NdRu₂B₂ [Fddd] / DFT-r2SCAN / shear modulus G: 60.2 GPa / modulus of elasticity in tension: 163 GPa / Poisson ratio: 0.35 / volumetric mass density: 8.26 g/cm3 / inverse volume compressibility: 185 GPa / universal elastic anisotropy index: 0.70
Nb₄AgGaC₂ [P6̄m2] / DFT-r2SCAN / shear modulus G: 78.7 GPa / modulus of elasticity in tension: 206 GPa / Poisson ratio: 0.31 / volumetric mass density: 8.02 g/cm3 / inverse volume compressibility: 176 GPa / universal elastic anisotropy index: 0.17